{"compound": "RhPt2Cu5", "space_group": "I4/mmm", "method": "r2SCAN+rVV10", "formation energy [eV per atom]": -0.07}
{"compound": "Sc4C2SbP", "space_group": "P-6m2", "system": "As substituting for Sb, 1 in 4", "method": "DFT (PBEsol)", "density of states within about 0.4 eV of the Fermi level [states/eV per atom]": 0.262}